Simulation summary

formula & symmetry & theory & result \\
\hline
NbRuIr2 & P4/mmm & PBEsol & C13 245.3 GPa; C33 507.6 GPa; C44 253.1 GPa; ħω_p (directional average) 6.297 eV; Drude plasma frequency for light polarized in the basal plane 6.139 eV; Drude plasma frequency for light polarized along c 6.600 eV \\
GaAlAsN & P3m1 & PBEsol & C13 58.58 GPa; C33 221.2 GPa; C44 40.24 GPa; Hill-averaged Poisson ratio 0.335; Vickers hardness HV from an empirical formula 5.368 GPa; aggregate compressional wave velocity VP 5.540 km s⁻¹ \\
RbScTe2 & P63/mmc & PBEsol & C13 20.13 GPa; C33 59.50 GPa; C44 20.89 GPa; Hill-averaged Poisson ratio 0.255; aggregate compressional wave velocity VP 3.437 km s⁻¹; polycrystalline shear wave velocity 1.970 km s⁻¹ \\
ZrAg2In & P4mm & PBEsol & C13 105.3 GPa; C33 116.2 GPa; C44 63.93 GPa; ħω_p (directional average) 4.859 eV; Drude plasma frequency for light polarized in the basal plane 4.824 eV; Drude plasma frequency for light polarized along c 4.928 eV \\
Cs2GeCl5Br & I4mm & HISS & C13 6.73 GPa; C33 14.23 GPa; C44 6.10 GPa; Hill-averaged Poisson ratio 0.268; aggregate compressional wave velocity VP 2.216 km s⁻¹; polycrystalline shear wave velocity 1.247 km s⁻¹ \\
InAuNiSn & P3m1 & HSE06 & C13 76.56 GPa; C33 183.9 GPa; C44 46.45 GPa; Hill-averaged Poisson ratio 0.355; aggregate compressional wave velocity VP 3.735 km s⁻¹; polycrystalline shear wave velocity 1.770 km s⁻¹ \\
MgYPd2 & P4/mmm & PBEsol & C13 84.85 GPa; C33 147.3 GPa; C44 39.16 GPa; ħω_p (directional average) 5.652 eV; Drude plasma frequency for light polarized in the basal plane 5.423 eV; Drude plasma frequency for light polarized along c 6.084 eV \\
MgLaAg2 & R-3m & PBEsol & C13 48.07 GPa; C33 61.97 GPa; C44 26.84 GPa; Hill-averaged Poisson ratio 0.332; aggregate compressional wave velocity VP 3.623 km s⁻¹; polycrystalline shear wave velocity 1.819 km s⁻¹ \\
LuCoF6 & R-3 & PBEsol & C13 8.01 GPa; C33 57.94 GPa; C44 27.23 GPa; largest on-site spin moment 3.102 μB; Hill-averaged Poisson ratio -0.112; aggregate compressional wave velocity VP 2.870 km s⁻¹ \\
WRu2Ni & P4/mmm & PBEsol & C13 259.6 GPa; C33 453.6 GPa; C44 216.0 GPa; Hill-averaged Poisson ratio 0.276; aggregate compressional wave velocity VP 6.202 km s⁻¹; polycrystalline shear wave velocity 3.449 km s⁻¹ \\
HfPd2Au & I4/mmm & PBEsol & C13 153.2 GPa; C33 285.0 GPa; C44 99.63 GPa; Hill-averaged Poisson ratio 0.319; aggregate compressional wave velocity VP 4.484 km s⁻¹; polycrystalline shear wave velocity 2.310 km s⁻¹ \\
TaCuGa2 & P4/mmm & PBEsol & C13 113.3 GPa; C33 266.1 GPa; C44 86.69 GPa; ħω_p (directional average) 5.394 eV; Drude plasma frequency for light polarized in the basal plane 5.262 eV; Drude plasma frequency for light polarized along c 5.651 eV \\
Ba3Mg3AsP2H3 & R3 & PBEsol & C13 25.87 GPa; C33 36.23 GPa; C44 38.42 GPa; Hill-averaged Poisson ratio 0.219; aggregate compressional wave velocity VP 4.392 km s⁻¹; polycrystalline shear wave velocity 2.635 km s⁻¹ \\
Cs2Ge2O3 & R-3m & PBEsol & C13 5.01 GPa; C33 30.60 GPa; C44 10.60 GPa; Hill-averaged Poisson ratio 0.203; aggregate compressional wave velocity VP 3.477 km s⁻¹; polycrystalline shear wave velocity 2.122 km s⁻¹ \\
YIr2Sn & I4/mmm & PBEsol & C13 132.8 GPa; C33 277.6 GPa; C44 80.08 GPa; Hill-averaged Poisson ratio 0.311; aggregate compressional wave velocity VP 4.497 km s⁻¹; polycrystalline shear wave velocity 2.354 km s⁻¹ \\
V2Mn3Al & P4/mmm & PBEsol & C13 137.8 GPa; C33 359.5 GPa; C44 86.77 GPa; largest on-site spin moment 0.961 μB; Hill-averaged Poisson ratio 0.293; aggregate compressional wave velocity VP 7.095 km s⁻¹ \\
YPtAuAg & I-4m2 & PBEsol & C13 119.4 GPa; C33 208.8 GPa; C44 63.84 GPa; Hill-averaged Poisson ratio 0.353; aggregate compressional wave velocity VP 3.806 km s⁻¹; polycrystalline shear wave velocity 1.812 km s⁻¹ \\
Ge6SSeTe4 & P3m1 & rVV10 & C13 22.01 GPa; C33 36.55 GPa; C44 20.50 GPa; Hill-averaged Poisson ratio 0.272 \\
ordered Mg0.25Hg0.25Zn0.5Te & P-4m2 & PBEsol & C13 36.80 GPa; C33 59.68 GPa; C44 22.58 GPa; Hill-averaged Poisson ratio 0.328; aggregate compressional wave velocity VP 3.386 km s⁻¹; polycrystalline shear wave velocity 1.712 km s⁻¹ \\
Ag2BiGaO4 & P-3m1 & PBEsol & C13 92.11 GPa; C33 344.6 GPa; C44 11.75 GPa; Hill-averaged Poisson ratio 0.394; aggregate compressional wave velocity VP 4.243 km s⁻¹; polycrystalline shear wave velocity 1.774 km s⁻¹ \\
CaAg2Se2 & P-3m1 & PBEsol & C13 42.43 GPa; C33 89.28 GPa; C44 25.55 GPa; Hill-averaged Poisson ratio 0.324; aggregate compressional wave velocity VP 3.877 km s⁻¹; polycrystalline shear wave velocity 1.977 km s⁻¹ \\
MgRuGa & I4mm & HISS & C13 51.40 GPa; C33 87.78 GPa; C44 75.75 GPa; Hill-averaged Poisson ratio 0.193; aggregate compressional wave velocity VP 5.069 km s⁻¹; polycrystalline shear wave velocity 3.126 km s⁻¹ \\
SnBiO2Br & I4mm & rev-vdW-DF2 & C13 24.51 GPa; C33 31.42 GPa; C44 22.92 GPa; Hill-averaged Poisson ratio 0.247 \\
BeHgS2 & P-4m2 & LDA & C13 70.41 GPa; C33 127.1 GPa; C44 42.09 GPa; Hill-averaged Poisson ratio 0.327; aggregate compressional wave velocity VP 4.521 km s⁻¹; polycrystalline shear wave velocity 2.295 km s⁻¹ \\
ScPt2Ag & I4/mmm & PBEsol & C13 154.2 GPa; C33 254.2 GPa; C44 98.22 GPa; ħω_p (directional average) 4.912 eV; Drude plasma frequency for light polarized in the basal plane 4.702 eV; Drude plasma frequency for light polarized along c 5.306 eV \\
CuCd2AlS4 & I-4 & PBEsol & C13 63.89 GPa; C33 89.94 GPa; C44 35.27 GPa; Hill-averaged Poisson ratio 0.349; aggregate compressional wave velocity VP 4.955 km s⁻¹; polycrystalline shear wave velocity 2.384 km s⁻¹ \\
ordered ZnS0.25Se0.5Te0.25 & P3m1 & PBEsol & C13 36.22 GPa; C33 122.0 GPa; C44 22.62 GPa; Hill-averaged Poisson ratio 0.307; aggregate compressional wave velocity VP 4.342 km s⁻¹; polycrystalline shear wave velocity 2.292 km s⁻¹ \\
WVS3Se & P3m1 & rVV10 & C13 13.51 GPa; C33 57.13 GPa; C44 11.75 GPa; largest on-site spin moment 0.771 μB; Hill-averaged Poisson ratio 0.253 \\
Sc2Co3Pt & R-3m & PBEsol & C13 108.8 GPa; C33 250.3 GPa; C44 81.31 GPa; largest on-site spin moment 1.079 μB; Hill-averaged Poisson ratio 0.311; aggregate compressional wave velocity VP 5.387 km s⁻¹ \\
ZnAlAsS & R3m & PBEsol & C13 40.38 GPa; C33 141.4 GPa; C44 32.28 GPa; Hill-averaged Poisson ratio 0.283; aggregate compressional wave velocity VP 5.573 km s⁻¹; polycrystalline shear wave velocity 3.064 km s⁻¹ \\
HfSn2S2Se4 & P3m1 & rVV10 & C13 15.58 GPa; C33 36.16 GPa; C44 9.44 GPa; Hill-averaged Poisson ratio 0.265 \\
Cu2SnCl6 & R3 & rVV10 & C13 9.18 GPa; C33 30.37 GPa; C44 4.95 GPa; Hill-averaged Poisson ratio 0.322 \\